First-principles data

La₃Ir₂Zn (No. 62) / DFT-r2SCAN / nearest neighbours (Ir–Zn): 2.58 Å / nearest neighbours (La–Ir): 2.82 Å
K₃Sb₄O₁₀(BO₃) (No. 2) / DFT-r2SCAN / nearest neighbours (B–O): 1.37 Å / nearest neighbours (Sb–O): 1.94 Å / nearest neighbours (K–O): 2.57 Å
Hf₆MoFe₅ (No. 65) / DFT-r2SCAN / nearest neighbours (Hf–Fe): 2.70 Å / nearest neighbours (Hf–Mo): 2.75 Å
Sr₃Ni₄In₂ (No. 12) / DFT-r2SCAN / nearest neighbours (Ni–In): 2.56 Å / nearest neighbours (Ni–Ni): 2.58 Å / nearest neighbours (Sr–Ni): 2.97 Å
CoGa₂ (No. 70) / DFT-r2SCAN / nearest neighbours (Co–Ga): 2.41 Å
KSb₄F₁₃ (No. 87) / r2SCAN+rVV10 / nearest neighbours (Sb–F): 1.94 Å / nearest neighbours (F–F): 2.69 Å / nearest neighbours (K–F): 2.70 Å
Sc₂ZnAl₃ (No. 166) / DFT-r2SCAN / nearest neighbours (Zn–Al): 2.63 Å / nearest neighbours (Sc–Al): 3.08 Å
LaZnAl3 (I4mm) / DFT-r2SCAN / nearest neighbours (Zn–Al): 2.48 Å / nearest neighbours (La–Al): 3.28 Å